Calculations on RhGe2 [Fm-3m, no. 225] with PET-OMat-S (machine-learned potential) yield a formation energy from the elements of -0.31 eV atom⁻¹.